{"formula": "CaPtTeO6", "sg": "P312", "case": "600 K", "xc": "r2SCAN", "lattice thermal conductivity [W/(m K)]": 6.8, "lattice thermal conductivity κ_pure of isotopically pure material [W/(m K)]": 6.9, "phonon thermal conductivity κph in grains of size 100 nm [W/(m K)]": 5.2, "lattice component of thermal diffusivity [mm²/s]": 2.4, "ρc_v [MJ/(m³ K)]": 2.90, "mode-heat-capacity-weighted average anharmonic linewidth as a percentage of frequency": 1.6}
{"formula": "Li2Ag2TiS4", "sg": "I-42m", "case": "300 K", "xc": "r2SCAN", "phonon thermal conductivity along the a axis [W/(m K)]": 1.7, "lattice thermal conductivity κl in the b direction [W/(m K)]": 1.7, "lattice thermal conductivity along the c axis [W/(m K)]": 1.4}
{"formula": "VSb(PO4)2", "sg": "P21/m", "case": "300 K", "xc": "r2SCAN+U", "frequency below which phonons contribute 50% of κL [cm-1]": 55, "frequency below which phonons contribute 90% of κL [cm-1]": 211}
{"formula": "FeV2O4", "sg": "I41/a", "xc": "r2SCAN+U and HSE06", "wavenumber of the most intense infrared band [cm-1]": 425, "maximum IR mode intensity [km/mol]": 2102, "ΣI_IR [km/mol]": 6037, "frequency of the highest polar LO mode [cm-1]": 705}
{"formula": "Co4SnS8", "sg": "F-43m", "xc": "r2SCAN", "mean Co on-site force constant [N/m]": 241, "mean Sn on-site force constant [N/m]": 219, "mean S on-site force constant [N/m]": 168}
{"formula": "Sr7Hf(BO3)6", "sg": "R-3", "case": "holes", "xc": "HSE06 with spin–orbit coupling", "remark": "The holes are so heavy that they may hop rather than move in bands, which the calculation assumes", "(PF/τ)_max (300 K) [×10¹⁰ W/(m K² s)]": 7.8, "(PF/τ)_max (600 K) [×10¹⁰ W/(m K² s)]": 8.3, "(PF/τ)_max (900 K) [×10¹⁰ W/(m K² s)]": 8.3}
{"formula": "Ca2TiSn2O8", "sg": "C2/m", "case": "300 K", "xc": "r2SCAN", "third-order anharmonic force in classically sampled thermal configurations as a percent of the harmonic force": 16, "100 × τ_4ph⁻¹/τ_total⁻¹ for heat-carrying modes": 4, "percentage contribution of tunneling to thermal conductivity": 5}
{"formula": "Ca3Y2Si3O12", "sg": "Ia-3d", "case": "300 K", "xc": "r2SCAN", "lattice thermal conductivity [W/(m K)]": 2.7, "lattice thermal conductivity κ_pure of isotopically pure material [W/(m K)]": 2.9, "phonon thermal conductivity κph in grains of size 100 nm [W/(m K)]": 2.3, "lattice component of thermal diffusivity [mm²/s]": 1.1, "ρc_v [MJ/(m³ K)]": 2.39, "mode-heat-capacity-weighted average anharmonic linewidth as a percentage of frequency": 1.8}
{"formula": "BaGeB2Se6", "sg": "P1", "case": "600 K", "xc": "r2SCAN", "median mean free path Λ of thermal energy carriers [nm]": 16, "v_median of heat-carrying phonons [km/s]": 2.0, "τ_median of heat-conducting phonons [ps]": 6.9}
{"formula": "CaHf(PO4)2", "sg": "C2/m", "case": "electrons", "xc": "r2SCAN with spin–orbit coupling", "Seebeck coefficient α for a doping density of 1e+18/cm³ at 300 K [μV K⁻¹]": -552, "Seebeck coefficient α for a doping density of 1e+19/cm³ at 300 K [μV K⁻¹]": -355, "Seebeck coefficient α for a doping density of 1e+20/cm³ at 300 K [μV K⁻¹]": -172, "Seebeck coefficient α for a doping density of 1e+21/cm³ at 300 K [μV K⁻¹]": -63}
{"formula": "Mn6Ni16Si7", "sg": "Fm-3m", "xc": "r2SCAN", "Mn RMS displacement per axis at 0 K [Å]": 0.046, "Ni RMS displacement per axis at 0 K [Å]": 0.039, "Si RMS displacement per axis at 0 K [Å]": 0.046}
{"formula": "Ga7Te10", "sg": "R32", "xc": "r2SCAN+rVV10 and r2SCAN", "stiffness matrix element C11 [GPa]": 44.5, "stiffness matrix element C12 [GPa]": 12.6, "stiffness matrix element C13 [GPa]": 13.2, "stiffness matrix element C33 [GPa]": 63.7, "stiffness matrix element C44 [GPa]": 17.4, "stiffness matrix element C14 [GPa]": -2.1}